Simulation summary

Task: estimate the DFT (PBE) result for SnCd2F6 in Cmmm.
Answer: volume 14.8 A^3/atom